DFT results

## h-BN (space group P63/mmc), Mg on B's site next to interstitial H, at the measured lattice, charge +1, spin 1/2, about C1 symmetry
HSE06 results
N↑ − N↓ summed over all B atoms: 0.02 electrons
N↑ − N↓ summed over all H atoms: 0.01 electrons
N↑ − N↓ summed over all Mg atoms: 0.00 electrons
N↑ − N↓ summed over all N atoms: 0.97 electrons